{"formula": "Sr2ScO3Cl", "sg": "P4/nmm", "xc": "LDA", "remark": "doubtful: it includes the strain energy of another functional's geometry", "formation energy from the elements [eV per atom]": -3.39}
{"formula": "MgRuZn", "sg": "Imma, orthorhombic", "xc": "SCAN+rVV10", "remark": "doubtful: it includes the strain energy of another functional's geometry", "formation energy from the elements [eV per atom]": -0.17}
{"formula": "Y3Hg2Ga", "sg": "P4/mmm, tetragonal", "xc": "r2SCAN", "formation energy from the elements [eV per atom]": -0.63}
{"formula": "Y3RhGa3Si2", "sg": "P-62m, hexagonal", "xc": "SevenNet-0 (machine-learned potential)", "formation energy from the elements [eV per atom]": -0.79}
{"formula": "MgPbZnSe3", "sg": "P3m1, trigonal", "xc": "SCAN", "formation energy from the elements [eV per atom]": -0.81}
{"formula": "Rh3P3I5Br", "sg": "P31m, trigonal", "xc": "r2SCAN+D3(BJ)", "formation energy from the elements [eV per atom]": -0.54}
{"formula": "YAu5", "sg": "P-62m", "xc": "r2SCAN", "formation energy from the elements [eV per atom]": -0.46}
{"formula": "Nb3V3C2N4", "sg": "P3m1, trigonal", "xc": "MACE-MPA-0 (machine-learned potential)", "formation energy from the elements [eV per atom]": -0.80}
{"formula": "Au3InBi2", "sg": "I4/mmm, tetragonal", "xc": "HSE06", "formation energy from the elements [eV per atom]": -0.01}
{"formula": "Ta5Rh", "sg": "C2/m, monoclinic", "xc": "HSE06", "formation energy from the elements [eV per atom]": -0.31}
{"formula": "Hf2ZrSnSe8", "sg": "C2/m, monoclinic", "xc": "rev-vdW-DF2", "remark": "doubtful: it includes the strain energy of another functional's geometry", "formation energy from the elements [eV per atom]": -1.06}
{"formula": "Al2Se2Te", "sg": "I41md, tetragonal", "xc": "r2SCAN", "formation energy from the elements [eV per atom]": -0.88}
{"formula": "ZnCd2O3", "sg": "Cmc21, orthorhombic", "xc": "PBEsol+D3", "remark": "doubtful: it includes the strain energy of another functional's geometry", "formation energy from the elements [eV per atom]": -1.18}
{"formula": "ZrMoSi2", "sg": "Pmm2, orthorhombic", "xc": "PBEsol", "formation energy from the elements [eV per atom]": -0.42}
{"formula": "Mg2LuNbO6", "sg": "R3", "xc": "optB86b-vdW", "remark": "doubtful: it includes the strain energy of another functional's geometry", "formation energy from the elements [eV per atom]": -3.11}
{"formula": "PbZnSSe", "sg": "P3m1, trigonal", "xc": "PET-OMAD-S (machine-learned potential)", "formation energy from the elements [eV per atom]": -0.57}